Simulation summary

Nb2SeSI2 [Imm2, #44]
functional: r2SCAN+rVV10
net spin moment: 0.0 μB/atom